Computed values

Compound & Symmetry & Case & Functional & Remark & Result \\
\hline
cubic perovskite SrFeO3 & Pm-3m & Zr substituting for Sr, 1 in 7 & r2SCAN & doubtful: the result may have an error that comes from the set-up or the analysis & average bond length at the dopant site (12 nearest neighbors) 2.542 angstrom \\
Fe$_{5}$CoRh$_{2}$ & I4/mmm, No. 139 & - & r2SCAN & - & bulk modulus K 206 GPa \\
(100) RuPt$_{4}$Pd$_{3}$ surface & I4/mmm, No. 139 & film 7.7 angstroms in thickness & PBEsol & - & mean density of states in a window of roughly ±0.2 eV centred on E$_{F}$ 1.738 states/eV per atom \\
Ba$_{2}$CaPt$_{7}$Al$_{2}$ & C2/m, No. 12 & Ga$_{Al}$ defect, 1 of 6 replaced & optB88-vdW & doubtful: it includes the strain energy of another functional's geometry & energy of substitution 0.82 eV \\
CrTiHfN$_{3}$ & P3m1, No. 156 & - & r2SCAN & not the ground state & mean density of states in a window of roughly ±0.4 eV centred on E$_{F}$ 0.321 states/eV per atom; spin polarization ratio near the Fermi energy -6.03 %; largest atomic spin magnetic moment 2.399 μ_B \\
ScRu2Ga2 & P4/mbm & neutral Sc vacancy, 30-atom cell & EV93 & - & mean density of states in a window of roughly ±0.4 eV centred on E$_{F}$ 0.469 states/eV per atom \\
Cu3ZnAl2 & Imma & - & PBEsol & - & mean density of states in a window of roughly ±0.4 eV centred on E$_{F}$ 0.188 states/eV per atom \\
NiAgCu$_{5}$ & I4mm, No. 107 & Cu$_{Ag}^{0}$ defect, 35-atom host supercell & r2SCAN+SOC & - & mean density of states in a window of roughly ±0.4 eV centred on E$_{F}$ 0.522 states/eV per atom \\